{"compound": "reaction Zr(CH3)2Cp2* → Zr(CH3)Cp2* + CH3* on Si-terminated ZrSi2(021) (axes c < a < b)", "method": "optB88-vdW//rev-vdW-DF2", "remark": "this method puts whole depositions too far uphill", "reaction energy (each species adsorbed separately) [eV]": -1.11}
{"compound": "reaction RuCp2(g) + 5/2 AlH(CH3)2(g) → RuAl(s) + 3/2 Al(CH3)3(g) + 7/2 CH3CCH(g)", "method": "CCSD(T) with measured sublimation enthalpies and rev-vdW-DF2's formation energy of the solid", "reaction enthalpy at 298 K [eV]": 2.21}
{"compound": "MgO", "space_group": "Fm-3m", "system": "B on Mg's site next to Na on Mg's site, charge -1, spin 1/2, about Cs symmetry, nucleus: Na with 6 O at 2.17 to 2.23 Å and 1 B at 2.56 Å, part of the defect, 2.56 Å from the atom with the most spin", "method": "r²SCAN on HSE06 geometries", "quadrupole coupling eQVzz/h of ²³Na [MHz]": -1.01, "net spin on the atom (in its Voronoi cell) [electrons]": 0.005}
{"compound": "gaseous Co(C2Me2)(CO)2(NO)", "system": "name: (2-butyne)dicarbonyl(nitrosyl)cobalt", "method": "binary-encounter-Bethe (BEB) theory on G0W0 levels//ωB97X-D3(BJ)", "remark": "not checked against measurements; spin-contaminated", "electron-impact ionization rate coefficient (Maxwellian electrons, kT = 2 eV) [m³/s]": 7.9e-16, "electron-impact ionization rate coefficient (Maxwellian electrons, kT = 3 eV) [m³/s]": 4.9e-15, "electron-impact ionization rate coefficient (Maxwellian electrons, kT = 5 eV) [m³/s]": 2.8e-14, "electron-impact ionization rate coefficient (Maxwellian electrons, kT = 10 eV) [m³/s]": 1.4e-13}
{"compound": "wurtzite aluminium nitride", "space_group": "P6_3mc, hexagonal", "system": "V_Al-Mg_Al complex, charge 0, spin 1, about Cs symmetry, nucleus: N with 2 Al at 1.85 Å and 1 Mg at 2.02 Å, 3.5 Å from the atom with the most spin", "method": "HSE06", "remark": "the ground state is unsure; may be spin-contaminated", "net p spin on the atom (in its PAW sphere) [electrons]": -0.491}
{"compound": "β-Si3N4(0001) carrying 6.0 Si–H/nm² and 6.0 NH/nm²", "system": "recoil ejection of SiH from the surface, SiH given 19.9 eV along the outward surface normal as one unit, bound by 3 Si-N bonds, Si 1.16 Å beneath the top atom, 1.50 nm² cell, T = 0 K, one MD run, leaving fragment counted as the kicked atoms and any ligands that stayed on them, without those that detached", "method": "r²SCAN molecular dynamics", "remark": "may be off, as the trajectory didn't conserve energy well", "kinetic energy of the departing fragment along the normal (at 4.74 fs) [eV]": 17.46, "kinetic energy of the departing fragment along the normal (at 9.6 fs) [eV]": 13.16, "kinetic energy of the departing fragment along the normal (at 15.49 fs) [eV]": 8.66, "kinetic energy of the departing fragment along the normal (at 23.19 fs) [eV]": 4.83, "kinetic energy of the departing fragment along the normal (at 34.41 fs) [eV]": 1.48, "kinetic energy of the departing fragment along the normal (at 196.7 fs) [eV]": 0.44}
{"compound": "zircon-type ZrSiO4", "system": "P_Si defect, net spin moment: 0 μB for charge +1, 1 μB for charge 0", "method": "r2SCAN", "remark": "one charge is never the lowest (negative U); from an extrapolated curve; such values missed their lab check", "relaxation energy (charge 0, from the geometry of charge +1) [eV]": 0.34, "Huang Rhys factor (charge 0, from the geometry of charge +1)": 4.1}
{"compound": "added Pt atom in a-SiN:H (H content 20 at.%)", "system": "charge state +1, ground-state site in each structural model, averaged over models", "method": "r2SCAN", "remark": "this method missed its lab check; the glass is a bond-switching model", "distance from Pt to its nearest atom [Å]": 1.56}
{"compound": "H-terminated Si(100)-(2×1) (one H per dimer atom)", "system": "etch step (*Si)2(*SiH)SiBr + Br2(g) → (*Si)2SiBr2 + *SiHBr (Br2 breaking the Si-Si dimer bond), lateral cell size: 1.18 nm²", "method": "r²SCAN+rVV10", "remark": "its k-points omit Γ, so the gap may be too wide", "computed gap of the thin slab with its surface states (before the step) [eV]": 1.67, "computed gap of the thin slab with its surface states (at the transition state) [eV]": 1.09}
{"compound": "P21/c monoclinic phase of HfO2 with La dopants on 3.12% of cation sites and P co-dopants on 3.12%", "system": "0 GPa, Hf30LaPO64 quasirandom supercell, single configuration", "method": "PBEsol", "remark": "not checked against measurements", "computed band gap (counting any defect levels) [eV]": 4.09}
{"compound": "Re(0001) with 3.8 Cl per nm² on its terrace", "system": "etch step *ReCl2 + *Cl → ReCl3(g) (the Re is an adatom, and takes Cl from the terrace), 1.05 nm² cell", "method": "RPBE//r²SCAN+rVV10", "remark": "not checked against measurements; a lower path may exist; the products lie above the transition state; the saddle covers only part of the step; the saddle may be that of another motion", "activation barrier [eV]": 0.17}
{"compound": "arsenic vacancy (V_As) close to the interface of gallium-terminated GaAs(001) with HfO2", "system": "7.6 Å deep in GaAs, measured from interface 1 (upper cation-terminated (001) face of GaAs against HfO2), 4 Ga neighbours", "method": "r2SCAN", "remark": "one site in one model; the defect moves or rebonds away from this site; the same calculation in HSE06 missed its lab check", "transition level above valence band of GaAs (-1/-3) [eV]": 0.84}
{"compound": "amorphous ternary oxide containing gallium and zinc in a mole ratio of 1 to 2", "system": "O atom (bonded to 4 Zn; 3.97 Å from the defect) at an O vacancy (charge 0; the missing O was bonded to 4 Zn; nearest metals Zn at 1.7 Å, Zn at 1.8 Å, Zn at 2.0 Å, Zn at 3.1 Å and Zn at 3.3 Å)", "method": "r2SCAN", "remark": "such values missed their lab check; a learned potential made the glass", "quadrupole coupling C_Q of ¹⁷O [MHz]": -1.94, "field-gradient asymmetry η": 0.47}
{"compound": "gaseous carbon dioxide (CO2)", "system": "O atom (bonded to C; one of 2 alike), molecule in vacuo", "method": "all-electron r²SCAN ΔSCF on r²SCAN+rVV10 geometries", "core-level O 1s binding-energy shift (relative to O bonded to 2 H in gaseous H2O) [eV]": 1.49}
{"compound": "the aqueous oxidation of the Ge-Si bond of Ge(OH)3-SiH3 (a cluster model of SiGe) by peracetic acid", "system": "3 further explicit waters, etchant at 1 mol/L, multistep oxidation", "method": "r²SCAN-D4/SMD//B3LYP-D4", "remark": "this method missed its lab check; ωB97M-V's barriers for Ge and SiGe are far above those from measured etch rates", "Gibbs energy barrier at 25 °C (largest rise from the reactants or any minimum reached first) [kJ/mol]": 49.4, "log10 of the Eyring rate per bond in s⁻¹ (25 °C, 1 mol/L of etchant)": 4.1}
{"compound": "the reaction CC(O)O* → CO2* + C* on Ru(10-15) precovered with 14.8 O per nm²", "system": "1.35 nm² cell", "method": "r²SCAN+rVV10//rev-vdW-DF2", "remark": "the same calculation in rev-vdW-DF2 missed its lab check on clean surfaces' barriers; the surface itself rearranges; the layer rearranges into a higher form than its reference, and a lower one may exist; the search may have missed a lower arrangement of the layer", "reverse activation barrier from the separately adsorbed products [eV]": 2.21}